RuO3(OH)* → RuO3* + OH* on Al/Ru-terminated RuAl(110) by rev-vdW-DF2 (remark: further bonds break past the saddle) -> Ru-O distance in the transition state (breaking bond) 2.78 Å, magnitude of the transition state's imaginary frequency (rigid slab) 108 cm-1, net Bader charge on the adsorbate in the transition state -4.35 e, zero-point correction to the forward barrier -0.03 eV
ordered AlSb0.125As0.875 (F-43m, no. 216), Pd interstitial, an ordered alloy by HSE06 (remark: a lower state may be missing; this method missed its lab check) -> highest stable charge 1 e, lowest stable charge 0.00 e
additional W atom in organosilicate glass (SiCOH) containing one CH3 group for every three Si, mean over cells' lowest sites by r2SCAN (remark: not checked against measurements; the glass is a bond-switching model) -> transition level above valence band (+2/+1) 1.72 eV, transition level above valence band (+1/0) 2.61 eV
α-Al2O3, F on the O site complexed with Ge on the Al site, charge -1, spin 1/2, about C1 symmetry, nucleus: F with 3 Al at 1.80 to 2.02 Å, part of the defect, 2.24 Å from the atom with the most spin by DD-PBE0 on HSE06 geometries (remark: this charge is never the stable one) -> isotropic ¹⁹F hyperfine coupling a -108 MHz, axial ¹⁹F hyperfine coupling b (A∥ = a + 2b) 24.2 MHz, net spin on the atom (in its Voronoi cell) 0.017 electrons
amorphous In-Ga-O with In:Ga = 1:2, O atom (bonded to 1 In and 3 Ga; 3.43 Å from the defect) at an O vacancy (charge +2; the missing O was bonded to 2 In and 1 Ga; nearest metals Ga at 2.1 Å, In at 2.2 Å, In at 2.4 Å, Ga at 2.9 Å and Ga at 3.4 Å) by r2SCAN (remark: not checked against measurements; a learned potential made the glass; without the cell's charged background, about 0.2 eV higher per unit of positive charge; with the core hole its sign may differ) -> initial-state O 1s binding-energy shift (relative to its element's mean in the defect-free film) -0.24 eV, initial-state O 1s binding-energy shift (relative to the same atom without the defect) -0.35 eV
B1-phase AlN with Sr occupying 8.33% and Hf occupying 8.33% of cation sites, stress-free, one quasi-random Al40Sr4Hf4N48 cell by r2SCAN+rVV10 -> effective coordination number of N 5.1, mean bond length of N 2.051 Å
diamond cubic Si (Fd-3m), S on Si's site next to Se on Si's site, charge +1, spin 1/2, about C3v symmetry by DD-PBE0 on HSE06 geometries (remark: probably depends on the cell's size; sensitive to the k-mesh) -> net spin on all the S atoms 0.02 electrons, net spin on all the Se atoms 0.02 electrons, net spin on all the Si atoms 0.96 electrons
3C-SiC (F-43m, no. 216), Ca on the Si site, charge +1, 3 unpaired electrons by HSE06 (partly with r2SCAN force constants) + T-matrix (remark: not checked against measurements; the defect's scattering is probably a little low; a charged defect's resonance can depend on the cell's size; leaves out scattering by the defect's spin or reorientation; from a small supercell, whose images affect the defect strongly) -> lowest resonant phonon-scattering frequency (sharp or broad, from the scattering phase shifts) 2.3 THz